Computed values

| Crystal | System | Theory | Remark | ΔE$_{rem}$ (minimum over sites found, any ligands supplied by the surface) [eV] |
|---|---|---|---|---|
| hydroxylated anatase TiO2(001), with 4.7 terminal OH per nm², after adsorbing 0.8 HF per nm² | removal of one surface atom as H2O(g), 1.28 nm² cell | r²SCAN+rVV10 | not checked against measurements; a rebuilt layer, which a real surface needn't reach; an upper bound | 0.89 |
| Cl-terminated Si(111) (one Cl per top Si atom) with 5.2 Cl per nm² replaced by F | removal of one surface atom as SiF4(g), 1.15 nm² supercell | rev-vdW-DF2//r²SCAN+rVV10 | not checked against measurements; an upper bound | 4.67 |
| hydroxyl-terminated bixbyite In$_2$O$_3$(111) (3.4 bridging OH nm⁻²) with an additional 3.4 HF nm⁻² adsorbed | removal of one surface atom as H2O(g), 1.78 nm² supercell | HSE06//r²SCAN+rVV10 | not checked against measurements; a rebuilt layer, which a real surface needn't reach; an upper bound | 1.23 |
| initially unpassivated aluminum (111) surface with bromine adsorbed to an areal density of 4.8 atoms/nm² | removal of one surface atom as AlBr3(g), 0.83 nm² supercell | r²SCAN+rVV10 | not checked against measurements; a rebuilt layer, which a real surface needn't reach; an upper bound | 1.34 |
| OH-terminated a-Al$_2$O$_3$ with 1.8 HF/nm² adsorbed (rearranged structure) | removal of one surface atom as H2O(g), 1.11 nm² supercell | r²SCAN+rVV10 | not checked against measurements; a rebuilt layer, which a real surface needn't reach; an upper bound; one patch of a glass that a learned potential made | 0.78 |
| GaN(0001) with every outermost Ga singly capped (OH:H$_2$O = 3:1), after adsorptive uptake of 3.8 HCl nm⁻² | removal of one surface atom as NH3(g), 1.05 nm² supercell | RPBE//r²SCAN+rVV10 | not checked against measurements; a rebuilt layer, which a real surface needn't reach; an upper bound; the polar slab has an unscreened field; the starting surface has a lower form | 1.27 |
| initially unpassivated molybdenum (110) surface with bromine adsorbed to an areal density of 7.2 atoms/nm² | removal of one surface atom as MoBr4(g), 0.84 nm² supercell | rev-vdW-DF2//r²SCAN+rVV10 | not checked against measurements; an upper bound | 8.99 |
| AlN(0001) with every outermost Al singly capped (NH$_2$:NH$_3$ = 3:1), after adsorptive uptake of 4.0 HF nm⁻² | removal of one surface atom as NH3(g), 1.00 nm² supercell | HSE06//r²SCAN+rVV10 | not checked against measurements; an upper bound; the polar slab has an unscreened field | 0.25 |
| F-terminated MgO(111) (initial bridging fluorine coverage 13.1 nm⁻²) with 1.1 O per nm² exchanged for 2 F each | removal of one surface atom as MgF2(g), 0.92 nm² supercell | HSE06//r²SCAN+rVV10 | not checked against measurements; a rebuilt layer, which a real surface needn't reach; an upper bound | 3.87 |
| HCl-treated ZnO(10$\bar{1}$0) (wurtzite, bare before treatment, 8.9 molecules adsorbed per nm²) | removal of one surface atom as ZnCl2(g), 1.34 nm² supercell | r²SCAN+rVV10 | not checked against measurements; a rebuilt layer, which a real surface needn't reach; an upper bound | 2.09 |
| initially clean a-InGaZnO$_4$ after O → 2 F exchange at 6.0 O sites per nm² | removal of one surface atom as GaF3(g), 1.16 nm² supercell | RPBE//r²SCAN+rVV10 | not checked against measurements; an upper bound; one patch of a glass that a learned potential made | 2.25 |
| (0001)-oriented 4H-SiC bearing a single OH on every first-layer Si, following ligand exchange of OH for F at an areal density of 12.2 × 10¹⁴ cm⁻² | removal of one surface atom as SiF4(g), 0.98 nm² supercell | RPBE//r²SCAN+rVV10 | not checked against measurements; a rebuilt layer, which a real surface needn't reach; an upper bound; on the hexagonally stacked one of this polytype's two terraces; the starting surface has a lower form | 7.59 |
| hydroxylated (010) face of beta-Ga$_2$O$_3$, bearing 5.8 terminal and 5.8 bridging OH per square nanometer, onto which 5.8 HCl per square nanometer have been adsorbed | removal of one surface atom as H2O(g), 1.37 nm² supercell | RPBE//r²SCAN+rVV10 | not checked against measurements; a rebuilt layer, which a real surface needn't reach; an upper bound | 0.04 |
| F adsorbed at 7.9 nm⁻² on Ru(0001) bearing a 0.25 ML (2×2) adlayer of hcp-site O | removal of one surface atom as RuOF4(g), 1.01 nm² supercell | rev-vdW-DF2//r²SCAN+rVV10 | not checked against measurements; an upper bound | 7.08 |
| H-terminated Ge(111) (one H per top Ge atom) with 4.8 H per nm² replaced by I | removal of one surface atom as GeI(g), 1.25 nm² supercell | rev-vdW-DF2//r²SCAN+rVV10 | not checked against measurements; an upper bound | 3.64 |
| OH-terminated a-SiO$_2$ with 0.7 HCl/nm² adsorbed (rearranged structure) | removal of one surface atom as H2O(g), 1.45 nm² supercell | RPBE//r²SCAN+rVV10 | not checked against measurements; an upper bound; one patch of a glass that a learned potential made | 0.32 |
| surface-fluorinated rutile-type SnO$_2$(110) with initial F densities of 4.7 nm⁻² (terminal) and 4.7 nm⁻² (bridging), after HF adsorption to 1.6 nm⁻² | removal of one surface atom as SnF4(g), 1.29 nm² supercell | HSE06//r²SCAN+rVV10 | not checked against measurements; an upper bound; sensitive to the slab's thickness | 3.10 |
| initially bare Si0.5Ge0.5(100), with buckled dimers (p(2×2)), after adsorbing 13.1 F per nm² | removal of one surface atom as GeF(g), 1.23 nm² supercell | rev-vdW-DF2//r²SCAN+rVV10 | not checked against measurements; a rebuilt layer, which a real surface needn't reach; an upper bound; one random arrangement of the alloy | 3.45 |
| RuAl(110) slab, initially bare, with S surface coverage of 1.0 atoms per square nanometre | removal of one surface atom as Ru(g), 1.00 nm² supercell | r²SCAN+rVV10 | not checked against measurements; an upper bound; r2SCAN+rVV10's magnetism here may be an artefact | 7.72 |
| initially unpassivated platinum (111) surface with hydrogen adsorbed to an areal density of 7.5 atoms/nm² | removal of one surface atom as PtH(g), 0.80 nm² supercell | rev-vdW-DF2//r²SCAN+rVV10 | not checked against measurements; an upper bound; r2SCAN+rVV10's magnetism here may be an artefact | 5.89 |
| initially unpassivated silver (100) surface with chlorine adsorbed to an areal density of 12.0 atoms/nm² | removal of one surface atom as AgCl(g), 1.33 nm² supercell | RPBE//r²SCAN+rVV10 | not checked against measurements; a rebuilt layer, which a real surface needn't reach; an upper bound | 0.88 |
| initially bare β-Si3N4(10-10), after replacing 4.5 N per nm² by 3 F each | removal of one surface atom as SiF4(g), 1.32 nm² cell | RPBE//r²SCAN+rVV10 | not checked against measurements; a rebuilt layer, which a real surface needn't reach; an upper bound | 4.49 |
| initially bare InP(110), after adsorbing 5.4 H per nm² | removal of one surface atom as InH(g), 1.47 nm² cell | r²SCAN+rVV10 | not checked against measurements; an upper bound | 4.05 |
| TiN(100) slab, initially bare, with O surface coverage of 22.4 atoms per square nanometre | removal of one surface atom as TiO2(g), 0.71 nm² supercell | RPBE//r²SCAN+rVV10 | not checked against measurements; a rebuilt layer, which a real surface needn't reach; an upper bound; the slab may be too thin | 5.29 |